As measured, WO3 (P4/nmm) has a = 5.25, c = 3.915 Å (tetragonal, above 700 °C). As measured, WO3 (P21/c) has a density of 7.16 g/cm³ (specific gravity). Within r2SCAN, tetragonal tungstic oxide [P4/nmm, No. 129] is found to have a volumetric mass density of 6.871 g/cm^3 and a length of lattice vector a of 5.327 angstrom.
Within r2SCAN, MgSn2O3 [Pmn21, No. 31] is found to have a distance from magnesium to the furthest atom in its first coordination sphere of 1.924 angstrom.
AlFeSrSe4 [P4/nbm, No. 125] was studied in PBEsol+SOC, where its net magnetic moment μ equals 0.7 μB per atom.
PdPtFe6 [Fm-3m, No. 225] (+1.5% uniaxial strain along [001], other dimensions held) was studied in WC, where its net magnetic moment μ equals 2.1 μB per atom.
Within r2SCAN, Pt2Cr [Immm, No. 71] (on the lattice of NbPt2) is found to have a mean distance to the closest neighbouring atom of 2.780 angstrom and an average Cr-site bond length (12 nearest neighbors) of 2.812 angstrom.
K2CdCl4 [C2/m] was studied in r2SCAN, where its cell volume per atom equals 27 Å3/atom.
SbSO [I4/mmm, No. 139] (at 4 GPa) was studied in PBEsol, where its density of states within about 0.2 eV of the Fermi energy equals 0.106 states/eV per atom.
MnAu2 [I4/mmm, No. 139] was studied in PBEsol+DMFT, where its maximum long-time d-shell magnetic moment in the paramagnetic phase equals 3.901 Bohr magnetons and its largest equal-time local magnetic moment of any d shell equals 3.988 Bohr magnetons.
AgRuW2 [P4/mmm, No. 123] was studied in SCAN, where its cell volume per atom equals 15 Å3/atom.
Within PBEsol, In8Al2As8BiSb [Pm, No. 6] is found to have a ΔE_f of -0.2 eV/atom.
Ru3Si [Fm-3m] was studied in PBEsol, where its cell volume per atom equals 13 Å3/atom.
Within r²SCAN+rVV10, Al4Fe3Mn [P4/mmm, No. 123] is found to have a ΔE_f of -0.2 eV/atom.
Cr3Ta2C2N3 [P3m1, No. 156] (-2.25% biaxial strain in the (0001) plane, other dimensions held) was studied in r2SCAN, where its density of states within about 0.2 eV of the Fermi energy equals 0.218 states/eV per atom, its total energy per atom referenced to zero strain equals 25.82 meV/atom and its mean in-plane stress (negative in compression) equals -20.30 GPa.
Within r2SCAN, PtCs4O4 [C2/m, No. 12] (-1.5% biaxial strain in the (001) plane) is found to have a cell volume per atom of 24 Å3/atom.
GaSc2F9 [P-3m1, No. 164] was studied in HSE06, where its computed energy gap equals 9.0 eV.
Within PBEsol, FeCrB8 [Pmn21, No. 31] (at 8 GPa) is found to have a cell volume per atom of 7 Å3/atom.